Simulation summary

Compound & Symmetry & Case & Theory & Remark & Result \\
\hline
orthorhombic WRuCu2Al6 & Amm2 & (010)-oriented surface, 8.5 Å thick film & HISS+SOC & - & near-Fermi-level density of states (DOS, window half-width ≈ 0.2 eV) 0.266 states/eV per atom \\
tetragonal V4Al5 & I4/mmm & (001)-oriented surface, 3.5 Å thick film & HSE06 & - & near-Fermi-level density of states (DOS, window half-width ≈ 0.2 eV) 0.766 states/eV per atom \\
Hf2CBi & P63/mmc & (11-20) surface, 3.4 Å film & HSE06 & - & near-Fermi-level density of states (DOS, window half-width ≈ 0.2 eV) 0.285 states/eV per atom \\
tetragonal MoRu3Al2 & P4/mmm & (101)-oriented surface, 8.5 Å thick film & HSE06 & - & near-Fermi-level density of states (DOS, window half-width ≈ 0.2 eV) 0.485 states/eV per atom \\
Ti6N5 & C2/m & (110) surface, 12.8 Å film & HSE06 & - & near-Fermi-level density of states (DOS, window half-width ≈ 0.2 eV) 0.364 states/eV per atom \\
tetragonal Ti2Co2Cu & P4/mbm & (100)-oriented surface, 6.7 Å thick film & HSE06 & - & near-Fermi-level density of states (DOS, window half-width ≈ 0.2 eV) 0.580 states/eV per atom \\
WIr2Al & P4/mmm & (110) surface, 4.0 Å film & r2SCAN+SOC & - & near-Fermi-level density of states (DOS, window half-width ≈ 0.2 eV) 0.832 states/eV per atom \\
orthorhombic Nb3MoCN2 & Immm & (100)-oriented surface, 10.9 Å thick film & MVS & - & near-Fermi-level density of states (DOS, window half-width ≈ 0.2 eV) 0.393 states/eV per atom \\
ThPd2Ge2 & I4/mmm & - & GGA-PBEsol & - & near-Fermi-level density of states (DOS, window half-width ≈ 0.2 eV) 0.452 states/eV per atom \\
tetragonal Ir8Co & I4/mmm & (100)-oriented surface, 16.1 Å thick film & GGA-PBEsol & - & near-Fermi-level density of states (DOS, window half-width ≈ 0.2 eV) 1.226 states/eV per atom; spin polarization ratio near the Fermi energy -4.54 %; highest spin magnetic moment among all atomic sites 1.232 μ_B \\
orthorhombic Pd5NiGeSi2 & Amm2 & (010)-oriented surface, 16.9 Å thick film & HSE03 & - & near-Fermi-level density of states (DOS, window half-width ≈ 0.2 eV) 0.173 states/eV per atom \\
CaCu2Al & - & (11-20) surface slab, approximately 10 Å thick, with Ga on the outermost Al sites & HSEsol & - & near-Fermi-level density of states (DOS, window half-width ≈ 0.2 eV) 0.427 states/eV per atom \\
YAgCu & I4mm & (110) surface, 7.5 Å film & OFR2 & - & near-Fermi-level density of states (DOS, window half-width ≈ 0.2 eV) 0.712 states/eV per atom \\
tetragonal MgTi & P4/nmm & (101)-oriented surface, 13.7 Å thick film & SCAN+rVV10 & - & near-Fermi-level density of states (DOS, window half-width ≈ 0.2 eV) 0.712 states/eV per atom \\
monoclinic CoPd2 & C2/m & (001)-oriented surface, 5.9 Å thick film & r²SCAN & doubtful: this method may have relaxed the cell to another structure than the given one & near-Fermi-level density of states (DOS, window half-width ≈ 0.2 eV) 0.626 states/eV per atom; spin polarization ratio near the Fermi energy -54.23 %; highest spin magnetic moment among all atomic sites 2.316 μ_B \\
tetragonal BaMnFeAs2 & I-4m2 & (100)-oriented surface, 7.9 Å thick film & GGA-PBEsol & doubtful & near-Fermi-level density of states (DOS, window half-width ≈ 0.2 eV) 0.687 states/eV per atom; spin polarization ratio near the Fermi energy -5.57 %; highest spin magnetic moment among all atomic sites 3.280 μ_B \\
ZrInSb2 & Amm2 & (010) surface, 5.9 Å film & AM05 & doubtful & near-Fermi-level density of states (DOS, window half-width ≈ 0.2 eV) 0.630 states/eV per atom \\
monoclinic RhAu3Cu4 & C2/m & (100)-oriented surface, 6.0 Å thick film & N12 & doubtful & near-Fermi-level density of states (DOS, window half-width ≈ 0.2 eV) 0.403 states/eV per atom \\
Sc6Sn2O & - & (0001) film, about 10 Å thick (on the ordered crystal's own axes) & GGA-PBEsol & - & near-Fermi-level density of states (DOS, window half-width ≈ 0.2 eV) 1.334 states/eV per atom \\
ZrRhCuIn & - & (110) surface slab, approximately 9 Å thick, with Au on the outermost Cu sites & GGA-PBEsol & - & near-Fermi-level density of states (DOS, window half-width ≈ 0.2 eV) 0.711 states/eV per atom \\
orthorhombic Hf2ZrTiN2 & Amm2 & (010)-oriented surface, 11.2 Å thick film & GGA-PBEsol & - & near-Fermi-level density of states (DOS, window half-width ≈ 0.2 eV) 0.775 states/eV per atom \\
monoclinic MnAlTe4 & P2/m & isolated sheet, layer count 2 & optB88-vdW & doubtful & near-Fermi-level density of states (DOS, window half-width ≈ 0.2 eV) 0.443 states/eV per atom \\
Mg3Ga & R-3m & (0001) surface, 9.9 Å film & GGA-PBEsol & doubtful: the k-mesh, or the interpolation on it, may be too coarse & near-Fermi-level density of states (DOS, window half-width ≈ 0.2 eV) 0.483 states/eV per atom \\
Ca3PtAl3Sn2 & - & (10-10) surface slab, roughly 12 angstroms thick, using the ordered phase's crystallographic axes & LDA & - & near-Fermi-level density of states (DOS, window half-width ≈ 0.2 eV) 0.498 states/eV per atom \\
tetragonal CaMgZn2Al & I-4m2 & - & HSE06 & - & near-Fermi-level density of states (DOS, window half-width ≈ 0.2 eV) 0.425 states/eV per atom \\
orthorhombic Cu2HgSiSe2Te2 & Fmm2 & (110)-oriented surface, 11.8 Å thick film & r2SCAN+D3(BJ) & - & near-Fermi-level density of states (DOS, window half-width ≈ 0.2 eV) 0.603 states/eV per atom \\
tetragonal Hf3TaRh2 & P4/mmm & (110)-oriented surface, 9.2 Å thick film & r²SCAN & - & near-Fermi-level density of states (DOS, window half-width ≈ 0.2 eV) 0.651 states/eV per atom \\
V5Mo4Rh & P4/mmm & (101) surface, 11.9 Å film & r2SCAN+SOC & - & near-Fermi-level density of states (DOS, window half-width ≈ 0.2 eV) 0.919 states/eV per atom \\
C54-TiSi2 & - & (110)-oriented surface, 4.1 Å thick film & LDA & - & near-Fermi-level density of states (DOS, window half-width ≈ 0.2 eV) 0.527 states/eV per atom \\
Sc4GeS3 & - & (100) surface slab, with a thickness of about 8 Å & SG4 & doubtful & near-Fermi-level density of states (DOS, window half-width ≈ 0.2 eV) 0.328 states/eV per atom \\
Ti2GaGe3 & - & (010) surface slab, ~11 Å thick, indexed on the ordered crystal's axes, outermost Ti replaced by Hf & r²SCAN & - & near-Fermi-level density of states (DOS, window half-width ≈ 0.2 eV) 0.535 states/eV per atom \\
tetragonal Mg3Sc4Cu & P4/mmm & (110)-oriented surface, 11.5 Å thick film & r²SCAN & - & near-Fermi-level density of states (DOS, window half-width ≈ 0.2 eV) 1.163 states/eV per atom \\